Simulation summary

We ran binary-encounter-Bethe (BEB) theory on Hartree-Fock orbitals with an ωB97M-V threshold on gaseous TiCpH (name: (cyclopentadienyl)hydridotitanium) (remark: not checked against measurements; Hartree-Fock's electronic state may differ from DFT's) and found that its total cross section for ionization by electron impact at 50 eV is 14.3 Å², its total cross section for ionization by electron impact at 70 eV is 14.9 Å², its total cross section for ionization by electron impact at 100 eV is 14.5 Å², its total cross section for ionization by electron impact at 200 eV is 11.5 Å², its total cross section for ionization by electron impact at 500 eV is 6.76 Å² and its total cross section for ionization by electron impact at 1000 eV is 4.11 Å².
When gaseous Ir(acac)(C4H6) (name: (acetylacetonato)(butadiene)iridium) is calculated with binary-encounter-Bethe (BEB) theory on Hartree-Fock orbitals with an ωB97M-V threshold (remark: not checked against measurements; Hartree-Fock's electronic state may differ from DFT's), the total cross section for ionization by electron impact at 50 eV is 27.9 Å², the total cross section for ionization by electron impact at 70 eV is 29.8 Å², the total cross section for ionization by electron impact at 100 eV is 29.4 Å², the total cross section for ionization by electron impact at 200 eV is 23.8 Å², the total cross section for ionization by electron impact at 500 eV is 14.2 Å² and the total cross section for ionization by electron impact at 1000 eV is 8.64 Å².
When gaseous Zn(EtCp)2 (name: bis(ethylcyclopentadienyl)zinc) is calculated with binary-encounter-Bethe (BEB) theory on Hartree-Fock orbitals with an ωB97M-V threshold (remark: not checked against measurements), the total cross section for ionization by electron impact at 50 eV is 32.6 Å², the total cross section for ionization by electron impact at 70 eV is 34.6 Å², the total cross section for ionization by electron impact at 100 eV is 33.8 Å², the total cross section for ionization by electron impact at 200 eV is 27.1 Å², the total cross section for ionization by electron impact at 500 eV is 16.1 Å² and the total cross section for ionization by electron impact at 1000 eV is 9.90 Å².
When gaseous Ru(C6H6)(C4H6) (name: (benzene)(butadiene)ruthenium) is calculated with binary-encounter-Bethe (BEB) theory on Hartree-Fock orbitals with an ωB97M-V threshold (remark: not checked against measurements; Hartree-Fock's electronic state may differ from DFT's), the total cross section for ionization by electron impact at 50 eV is 27.0 Å², the total cross section for ionization by electron impact at 70 eV is 28.5 Å², the total cross section for ionization by electron impact at 100 eV is 27.7 Å², the total cross section for ionization by electron impact at 200 eV is 22.1 Å², the total cross section for ionization by electron impact at 500 eV is 13.0 Å² and the total cross section for ionization by electron impact at 1000 eV is 7.88 Å².
When gaseous SiCl3(NH3) (name: amminetrichlorosilicon) is calculated with binary-encounter-Bethe (BEB) theory on Hartree-Fock orbitals with an ωB97M-V threshold (remark: not checked against measurements), the total cross section for ionization by electron impact at 50 eV is 14.7 Å², the total cross section for ionization by electron impact at 70 eV is 15.4 Å², the total cross section for ionization by electron impact at 100 eV is 14.7 Å², the total cross section for ionization by electron impact at 200 eV is 11.4 Å², the total cross section for ionization by electron impact at 500 eV is 6.53 Å² and the total cross section for ionization by electron impact at 1000 eV is 3.92 Å².
When gaseous Hf(NMe2)(OH)2 (name: (dimethylamido)dihydroxohafnium) is calculated with binary-encounter-Bethe (BEB) theory on Hartree-Fock orbitals with an ωB97M-V threshold (remark: not checked against measurements; Hartree-Fock's electronic state may differ from DFT's), the total cross section for ionization by electron impact at 50 eV is 14.9 Å², the total cross section for ionization by electron impact at 70 eV is 15.9 Å², the total cross section for ionization by electron impact at 100 eV is 15.7 Å², the total cross section for ionization by electron impact at 200 eV is 12.7 Å², the total cross section for ionization by electron impact at 500 eV is 7.60 Å² and the total cross section for ionization by electron impact at 1000 eV is 4.65 Å².
When gaseous Rh(Me-amd)(C2H4) (name: (N,N'-dimethylacetamidinato)(ethylene)rhodium) is calculated with binary-encounter-Bethe (BEB) theory on Hartree-Fock orbitals with an ωB97M-V threshold (remark: not checked against measurements; Hartree-Fock's electronic state may differ from DFT's), the total cross section for ionization by electron impact at 50 eV is 24.2 Å², the total cross section for ionization by electron impact at 70 eV is 25.8 Å², the total cross section for ionization by electron impact at 100 eV is 25.3 Å², the total cross section for ionization by electron impact at 200 eV is 20.4 Å², the total cross section for ionization by electron impact at 500 eV is 12.1 Å² and the total cross section for ionization by electron impact at 1000 eV is 7.39 Å².
We ran binary-encounter-Bethe (BEB) theory on Hartree-Fock orbitals with an ωB97M-V threshold on gaseous InEt2(hmds) (name: (bis(trimethylsilyl)amido)diethylindium (INCA-1)) (remark: not checked against measurements) and found that its total cross section for ionization by electron impact at 50 eV is 38.0 Å², its total cross section for ionization by electron impact at 70 eV is 40.3 Å², its total cross section for ionization by electron impact at 100 eV is 39.1 Å², its total cross section for ionization by electron impact at 200 eV is 30.9 Å², its total cross section for ionization by electron impact at 500 eV is 18.1 Å² and its total cross section for ionization by electron impact at 1000 eV is 11.0 Å².
When gaseous Zr(MeCp) (name: (methylcyclopentadienyl)zirconium) is calculated with binary-encounter-Bethe (BEB) theory on Hartree-Fock orbitals with an ωB97M-V threshold (remark: not checked against measurements; Hartree-Fock's electronic state may differ from DFT's; a ground state's spin is unsure), the total cross section for ionization by electron impact at 50 eV is 18.9 Å², the total cross section for ionization by electron impact at 70 eV is 19.3 Å², the total cross section for ionization by electron impact at 100 eV is 18.4 Å², the total cross section for ionization by electron impact at 200 eV is 14.2 Å², the total cross section for ionization by electron impact at 500 eV is 8.18 Å² and the total cross section for ionization by electron impact at 1000 eV is 4.93 Å².
When gaseous B(OH2) (name: aquaboron) is calculated with binary-encounter-Bethe (BEB) theory on Hartree-Fock orbitals with an ωB97M-V threshold (remark: not checked against measurements), the total cross section for ionization by electron impact at 50 eV is 5.32 Å², the total cross section for ionization by electron impact at 70 eV is 5.37 Å², the total cross section for ionization by electron impact at 100 eV is 5.06 Å², the total cross section for ionization by electron impact at 200 eV is 3.90 Å², the total cross section for ionization by electron impact at 500 eV is 2.26 Å² and the total cross section for ionization by electron impact at 1000 eV is 1.37 Å².
When gaseous Mn(CO) (name: carbonylmanganese) is calculated with binary-encounter-Bethe (BEB) theory on Hartree-Fock orbitals with an ωB97M-V threshold (remark: not checked against measurements; Hartree-Fock's electronic state may differ from DFT's), the total cross section for ionization by electron impact at 50 eV is 6.73 Å², the total cross section for ionization by electron impact at 70 eV is 6.82 Å², the total cross section for ionization by electron impact at 100 eV is 6.54 Å², the total cross section for ionization by electron impact at 200 eV is 5.30 Å², the total cross section for ionization by electron impact at 500 eV is 3.28 Å² and the total cross section for ionization by electron impact at 1000 eV is 2.05 Å².
We ran binary-encounter-Bethe (BEB) theory on Hartree-Fock orbitals with an ωB97M-V threshold on gaseous CoCp(CO)(N2) (name: carbonyl(cyclopentadienyl)(dinitrogen)cobalt) (remark: not checked against measurements; its ionization threshold is unsure; Hartree-Fock's electronic state may differ from DFT's; a ground state's spin is unsure) and found that its total cross section for ionization by electron impact at 50 eV is 16.5 Å², its total cross section for ionization by electron impact at 70 eV is 18.2 Å², its total cross section for ionization by electron impact at 100 eV is 18.5 Å², its total cross section for ionization by electron impact at 200 eV is 15.7 Å², its total cross section for ionization by electron impact at 500 eV is 9.88 Å² and its total cross section for ionization by electron impact at 1000 eV is 6.18 Å².